With mTASK, we obtain for Ca2Pt2Cd (space group C2/m) an electronic DOS in a window of about ±0.4 eV centered on the Fermi energy of 0.349 states/eV per atom.